Simulation summary

A phosphorus-on-sulfur substitution (P_S) (site 1 of 3) in Ba2HfS4 in P21/m (sublattice concentration 1/16) was studied in DFT (r2SCAN), where its lattice parameter a equals 7.266 angstrom, its b-axis length equals 7.039 angstrom, its unit-cell edge length c equals 8.889 angstrom, its avg. dopant–NN distance equals 2.495 angstrom and its relative variation of the volume per atom equals 0.394 %.
Within hybrid DFT (HSE06), a neutral tantalum vacancy defect (Vac_Ta) (next to 8 Ta) in Ti2Ta5 in I4/mmm (35-atom cell, Ta-rich growth conditions) (remark: doubtful: it includes the strain energy of another functional's geometry) is found to have an energy of formation of 2.54 eV.
BaYCo4P4 in P4/mmm was studied in DFT (r2SCAN), where its formation energy from the elements equals -0.92 eV per atom.
Within DFT-PBEsol, the (100) face of NbNiSi in P4/nmm (3.5 Å thick) is found to have an E_vac − EF of 4.35 eV.
Neutral antisite tungsten on the molybdenum sublattice (W_Mo) (14-fold site) in Ta3WMo2N4 in P4mm (pure-element reservoirs, 40-atom supercell) was studied in DFT (r2SCAN) (remark: doubtful), where its energy of formation equals 0.37 eV.
S substituting for Br (2-fold site) in Ag2PbBr4 in C2/m (1 in 16) was studied in WC (remark: doubtful: it includes the strain energy of another functional's geometry), where its ΔE_sub equals 1.44 eV.
Within DFT (LDA), ZrTiSe4 in P2/m is found to have an electronic DOS in a window of about ±0.4 eV centered on the Fermi energy of 0.316 states/eV per atom.
Ti5Co4Al in P4/mmm was studied in DFT-PBEsol (remark: doubtful), where its spin polarisation near the Fermi level equals 10.69 %.
The (001) face of YAgS2 in C2/m (12.2 Å thick) was studied in hybrid DFT (HSE06), where its mean nearest-neighbor separation equals 2.535 angstrom, its slab thickness between the outermost nuclei equals 11.98 angstrom and its minimum nearest-neighbour distance equals 2.468 angstrom.
NbW3Se5Te3 in P3m1 was studied in PBEsol+DMFT, where its largest paramagnetic-state d-shell local moment at long times equals 0.267 μB and its maximum equal-time d-shell moment equals 1.753 μB.
Within N12, Hf2Au8Zn in Immm is found to have a calculated electronic band gap of 0.00 eV.
Within EAM (force field), the (110) face of WFe2Al in P4/mmm (8.1 Å thick) is found to have a surface energy per unit area of 2.02 J/m^2.